When a sheet of Si2CO2 (I-4m2, No. 119) (3 layers) is calculated with PBE+D3(BJ), the mean nearest-neighbour distance is 1.716 Å, the separation of the outermost nuclei along the surface normal is 16.33 Å and the mean interlayer spacing ⟨d⟩ is 6.233 Å.
We ran PBEsol on the cesium gallium chloride Cs3GaCl6 (Fm-3m, No. 225) and found that its a-axis lattice constant is 11.06 Å, its crystallographic density Dx is 3.343 g/cc, its mean nearest-neighbour distance is 2.761 Å and its mean bond length at the Cs site for 6-fold coordination is 3.674 Å.
We ran optB88-vdW on the (11-20) facet of hafnium nickel silicide HfNiSi4 (R-3m, No. 166) (5.5 Å film) and found that its density of states within about 0.2 eV of the Fermi energy is 0.508 states/eV per atom.
When Mo2SSeTe2 (P3m1, No. 156) is calculated with PBE+D3(BJ), the a-axis lattice constant is 3.343 Å and the lattice parameter c is 13.01 Å.